DFT results

bixbyite In2O3 (Ia-3), Ni on In's site, S6-symmetric In site, charge -1, 2 unpaired electrons, no free-carrier scattering, 1e20 defects/cm³ by r²SCAN + T-matrix and Boltzmann transport (remark: this method missed its lab check on dopants that give free carriers; leaves out scattering by the defect's spin or reorientation) → κ$_{lat}$ at 300 K with the defects modeled as pure mass disorder 13.1 W/m-K
ferroelectric orthorhombic HfO$_2$, silicon replacing hafnium adjacent to fluorine replacing oxygen, charge 0, spin 1/2, on the O site with 3 Hf at a mean 2.10 Å, about C1 symmetry, nucleus: O with 3 Hf at 2.09 to 2.16 Å, 2.51 Å from the atom with the most spin by DD-PBE0 on HSE06 geometries (remark: this charge is never the stable one; the electron may be partly the host's own) → ¹⁷O A$_{iso}$ -35.8 MHz, axial component of the ¹⁷O hyperfine tensor, (A∥ − A$_{iso}$)/2 -5.07 MHz, ¹⁷O quadrupolar coupling constant C$_Q$ 1.48 MHz, integrated spin magnetization in the atom's Voronoi volume 0.046 electrons
In_Hf near the a-HfO$_2$/a-In$_3$GaZn$_2$O$_8$ interface, 0.0 Å from interface 1 in a-In$_3$GaZn$_2$O$_8$, coordinated by 6 O by DFT-r2SCAN (remark: one site in one model; shallow levels aren't counted) → stable charge state at the a-In$_3$GaZn$_2$O$_8$ VBM 1 e, equilibrium charge state at E$_F$ = E$_C$ in a-In$_3$GaZn$_2$O$_8$ -1 e
CH3O adsorbed on Rh(211) precovered with 5.6 Cl per nm², 1.07 nm² cell by rev-vdW-DF2 → shortest O–Rh bond length between adsorbate and surface 2.01 Å, d_C–H of the adsorbed species 1.10 Å, d_C–O of the adsorbed species 1.43 Å
Zn atom inserted into amorphous Ru$_{46}$W$_{28}$N$_{26}$, optimized from starting points in the largest free-volume pockets, avg. over sites by DFT-r2SCAN (remark: not checked against measurements; a learned potential made the glass; the glass settled further at some sites; an estimate, as the glass settled further at some sites) → solution energy relative to bulk Zn 0.09 eV
a Si vacancy near the interface of SiO2 on 4H-SiC(1-100), 1.9 Å into the 4H-SiC from interface 1, at a site bonded to 4 C by DFT-HSE06 (remark: one site in one model) → net spin moment, q = -1 3 μB, minimum carbon–carbon separation across the vacancy in the -1 charge state 3.21 Å, largest Hirshfeld atomic magnetic moment, on C, in charge state -1 0.58 μB
reaction AlH3(N(CH3)3)* → AlH2(N(CH3)3)* + H* on Al/Ni-terminated NiAl(110) precovered with 2.4 dmap per nm², 1.64 nm² cell, dmap: 1-dimethylamino-2-propoxide by harmonic transition-state theory on rev-vdW-DF2 (remark: this method missed its lab check on clean surfaces' barriers; the layer has a lower arrangement that the search missed; may be too fast, as any rise to the separated fragments isn't counted) → lg(k$_{fwd}$/s⁻¹) at 200 °C 12.5, lg(k$_{fwd}$/s⁻¹) at 300 °C 12.7, lg(k$_{fwd}$/s⁻¹) at 400 °C 12.8
Ni$_2$Si (Pnma), beryllium replacing silicon, element-rich limits at μ$_i$ = μ$_i$(pure element) or where a vacancy formation energy reaches zero, other compounds neglected by PBEsol on r²SCAN geometries (remark: not checked against measurements) → heat of solution of bulk beryllium at the Ni-rich limit -1.32 eV, heat of solution of bulk beryllium at the Si-rich limit 0.56 eV
the reaction cyclo[C(CH2CH3)(SiH)CHCHCHCH]* → (EtCp)* + SiH* on Co/Si-terminated CoSi2(110) by harmonic transition-state theory on optB88-vdW//rev-vdW-DF2 (remark: the same calculation in rev-vdW-DF2 missed its lab check on barriers) → lg(k$_{fwd}$/s⁻¹) at 200 °C 6.2, lg(k$_{fwd}$/s⁻¹) at 300 °C 7.5, lg(k$_{fwd}$/s⁻¹) at 400 °C 8.5, log10(k$_{rev}$/s⁻¹) at 300 °C, per site at unit coverages 4.7
the reaction AlCl3* → AlCl2* + Cl* on Al-terminated Al3Ta(110) precovered with 7.2 Br per nm², 1.4 nm² cell by RPBE//rev-vdW-DF2 (remark: the layer has a lower arrangement that the search missed; the surface itself rearranges; may include a further rebuilding of the surface; it binds differently on the clean surface) → transition-state energy relative to that on the clean surface, both referenced to the gas phase 1.88 eV
the aqueous cleavage of the Si-O bond of Si(OH)F2-OSi(OH)3 (a cluster model of SiO2) by water (helped by NH3), 3 further explicit waters, etchant at 1 mol/L, associative path by r²SCAN-D4/SMD//B3LYP-D4 (remark: this method missed its lab check; the change with temperature is unreliable) → base-10 logarithm of the per-bond Eyring rate in s⁻¹ at 80 °C and an etchant concentration of 1 mol L⁻¹ 5.6
the aqueous cleavage of the Mo-O bond of MoO2(OH)-OMoO2OH (a cluster model of MoO3) by F⁻, 4 further explicit waters, etchant at 1 mol/L, a path on which the metal first binds the new group by PBE0-D3(BJ)/SMD//B3LYP-D4 (remark: this method missed its lab check; the change with temperature is unreliable; the metal has fewer neighbors than in many solids, so may react far more easily than its film; the metal may hold too few waters; ωB97M-V's barriers on metals are below measured ones; forms with a further bridge, which can be much lower, were left out) → base-10 logarithm of the per-bond Eyring rate in s⁻¹ at 80 °C and an etchant concentration of 1 mol L⁻¹ 8.7
monoclinic Ga$_2$O$_3$, selenium replacing oxygen, O site with Ga coordination number 3 and average bond distance 1.91 Å, supercell moment 0 μB for charge +4, 1 μB for charge +3, metastable atomic arrangement for charge +4 by DFT-r2SCAN (remark: it has rearranged away from the named sites; one charge is never the lowest (negative U); an unsure charge correction; the host also self-traps holes; from an extrapolated curve; such barriers missed their lab check, and real ones can be far lower) → Marcus hole-capture barrier, q = +3 0.28 eV
α-GaN, fluorine replacing nitrogen adjacent to beryllium replacing gallium, total spin moment of 1 μB in the 0 charge state and 0 μB in the -1 charge state by DFT-HSE06 (remark: one charge is never the lowest (negative U)) → total mass-weighted distortion ΔQ (0/-1) 3.58 amu^½ Å, max. atomic displacement, 0/-1 0.31 Å
amorphous oxide with a metal composition of In:Ga:Zn = 2:1:2, O atom (bonded to 2 In and 1 Zn; 2.94 Å from the defect) at an O vacancy (charge +2; the missing O was bonded to 1 In, 1 Ga and 2 Zn; nearest metals Ga at 2.1 Å, Zn at 2.4 Å, In at 2.6 Å, Zn at 2.8 Å and In at 3.1 Å) by DFT-r2SCAN (remark: such values missed their lab check; a learned potential made the glass; includes a lasting rearrangement of the glass) → ¹⁷O C_Q 4.89 MHz, η$_Q$ 0.27
amorphous In-Ga-Zn oxide (In:Ga:Zn = 4:1:1), O atom (bonded to 2 In and 1 Ga; 3.18 Å from the defect) at interstitial H (charge -1; as H on metal; nearest metals Zn at 1.6 Å, In at 2.4 Å, Ga at 2.9 Å, In at 3.0 Å and In at 3.0 Å) by DFT-r2SCAN (remark: such values missed their lab check; a learned potential made the glass; usually not the lowest form at this charge) → ¹⁷O C_Q 3.52 MHz, η$_Q$ 0.44
V_O + 2 H near the a-Al$_2$O$_3$/a-SiO$_2$ interface, 5.2 Å into the a-Al$_2$O$_3$ from interface 1 by HISS (remark: one site in one model; includes a wider rearrangement of the stack; the same calculation in HSE06 missed its lab check) → +2/0 trap level above the valence band edge of amorphous Al$_2$O$_3$ 4.94 eV
ZnInGaO$_4$ (R3m), barium replacing indium, ordered structure, charge state -1, phonon-carrier scattering neglected, directionally averaged by HSE06 (partly with r²SCAN force constants) + T-matrix and Boltzmann transport (remark: the same calculation in r2SCAN missed its lab check on dopants that give free carriers; the defect's scattering is probably a little low; the real, disordered material conducts heat much less well) → defect density threshold for 10% suppression of κ$_{ph}$ at T = 300 K 3.1e+19 cm⁻³, defect density threshold for 50% suppression of κ$_{ph}$ at T = 300 K 8.6e+20 cm⁻³
amorphous oxide with a metal composition of In:Ga:Zn = 1:1:4, O atom (bonded to 1 In, 1 Ga and 1 Zn at 1.84 to 2.11 Å), quenched structure 6, no defects by HSE06 on r²SCAN geometries (remark: such values missed their lab check; a learned potential made the glass) → ¹⁷O C_Q 4.17 MHz
Ge interstitial in amorphous SiBCN with an H content of 8%, q = 0, ensemble mean over amorphous models, lowest-energy site in each by HSE06 on r²SCAN geometries (remark: not checked against measurements; the glass is a bond-switching model; the guest binds to a flaw of the glass in some cells; the glass settled further in some cells) → E$_{sol}$ (ref. free Ge atom) -3.95 eV
V diffusion along the (10-12)[1-210] symmetric tilt grain boundary in hcp Ru by RPBE (remark: the same calculation in r2SCAN missed its lab check; may depend on the cell's width) → minimum activation energy over directions, referenced to bulk diffusion -1.01 eV, segregation-corrected activation energy difference, Q$_{gb}$ + E$_{seg}$ − Q$_{bulk}$ (easiest direction) -1.37 eV
baddeleyite (ZrO$_2$), silicon replacing zirconium adjacent to chlorine replacing oxygen, charge 0, spin 1/2, on the O site with 3 Zr at a mean 2.09 Å, about C1 symmetry, nucleus: Si with 5 O at 1.72 to 1.86 Å and 1 Cl at 2.35 Å, part of the defect, 4.67 Å from the atom with the most spin by r²SCAN on HSE06 geometries (remark: this charge is never the stable one) → integrated spin magnetization in the atom's Voronoi volume 0.000 electrons
vacuum-separated Hf$_{0.5}$Zr$_{0.5}$O$_2$ (011) slab containing 8 cation planes and constructed from the non-centrosymmetric orthorhombic structure (space group Pca2_1), spontaneous polarization along c, Hf/Zr/Hf/Zr plane sequence, top and bottom surfaces each with 3 HCl added per 37 Å² by PBEsol on r²SCAN+rVV10 geometries (remark: not checked against measurements; includes the effect of the field from its faces' net charge; the bare film is only metastable; it may have no barrier to the lower form; only metastable) → adsorption energy per HCl relative to the bare film (negative if favorable) -1.393 eV
(0001)-oriented α-Al$_2$O$_3$ with a hydroxylated surface (15.3 bridging OH sites/nm²), band of the O-H stretch of weakly hydrogen-bonded OH bonded to two Al (the highest in wavenumber of 3 such; 2 modes per cell) at the reacting site after the step Ru(dmbd)(CO)3 → Ru(dmbd)(CO)2* + CO (dmbd = 2,3-dimethylbutadiene), computational cell 1.4 nm² in area by DFT-PBEsol (remark: not checked against measurements; the product may have lower forms) → absolute IR intensity A per cell (E-field perpendicular to the surface) 67 km/mol